First-principles data

BaIrKSr in P3m1, #156 by r²SCAN => ΔH_f -0.07 eV atom⁻¹
CsPbZrF7 in C2/m by r²SCAN => ΔH_f -3.45 eV atom⁻¹
IrSi2 in Cmce, #64 by r²SCAN => ΔH_f -0.52 eV atom⁻¹
NaHf2ZrN4 in R3m by r2SCAN+rVV10 => ΔH_f -1.75 eV atom⁻¹
BiS3Sb in Pnma, #62 by r2SCAN+rVV10 => ΔH_f -0.38 eV atom⁻¹
BiO6PbSb in P312, #149 by r2SCAN+rVV10 => ΔH_f -1.35 eV atom⁻¹
Au7Ba8Cs2Pt3 in Amm2, #38 by GGA-PBE => ΔH_f -0.66 eV atom⁻¹
NiGaSi in F-43m by r²SCAN => ΔH_f -0.35 eV atom⁻¹
Fe2Si2U in I4/mmm, #139, spin polarization neglected by r²SCAN => ΔH_f -0.35 eV atom⁻¹
BaNiO2 in Cmcm, #63 by r²SCAN => ΔH_f -2.06 eV atom⁻¹
MoO8V2 in Pmn2_1, #31 by r2SCAN+rVV10 => ΔH_f -2.33 eV atom⁻¹
CaCdPd6 in Pmma, #51 by r²SCAN => ΔH_f -0.39 eV atom⁻¹
BaLaIr4 in F-43m by GGA-PBE => ΔH_f -0.38 eV atom⁻¹
BaIr2Sn2 in I4/mmm, no spin by GGA-PBE => ΔH_f -0.39 eV atom⁻¹
As3Ir2Ni2Tb2 in I-4m2, #119 by r²SCAN => ΔH_f -0.89 eV atom⁻¹
BaLa2CdO5 in I4/mcm by r²SCAN => ΔH_f -2.91 eV atom⁻¹
Mo12Ru6Se24Sn in P-1, #2 by r²SCAN => ΔH_f -0.62 eV atom⁻¹
AlBe3Ga7I16 in P1, #1 by r2SCAN+rVV10 => ΔH_f -0.46 eV atom⁻¹
Li2N2Th in P-3m1, #164 by r2SCAN+rVV10 => ΔH_f -1.24 eV atom⁻¹
Cu4HfIn in P6_3mc, #186 by r²SCAN => ΔH_f -0.13 eV atom⁻¹
LuOI in P4/nmm by rev-vdW-DF2 => ΔH_f -2.74 eV atom⁻¹
Mg2Zr in P4/nmm, #129 by r²SCAN => ΔH_f -0.01 eV atom⁻¹
AcMg2Pd2 in I4/mmm, #139 by r²SCAN => ΔH_f -0.68 eV atom⁻¹
Tl8Si3Te3Se7 in P1 by r2SCAN+rVV10 => ΔH_f -0.41 eV atom⁻¹
BaCdI4 in C2/c, #15 by HSE06+D3 => ΔH_f -1.35 eV atom⁻¹
GdN in Fm-3m by r²SCAN => ΔH_f -1.78 eV atom⁻¹; vs experiment: formation enthalpy -331 kJ/mol (rock salt)
BPrPt2 in P6_222, #180 by r²SCAN => ΔH_f -1.01 eV atom⁻¹
BeBr6Sr2 in C2, #5 by r2SCAN+rVV10 => ΔH_f -1.95 eV atom⁻¹
Ge4Lu6O17 in P2/c, #13 by r²SCAN => ΔH_f -3.01 eV atom⁻¹
GaMo2O8Rb in P-3m1, #164 by r²SCAN => ΔH_f -2.17 eV atom⁻¹
BrClMn in P3m1, #156 by r2SCAN+rVV10 => ΔH_f -1.44 eV atom⁻¹
LaYAl2O6 in Pmc21 by r²SCAN => ΔH_f -3.60 eV atom⁻¹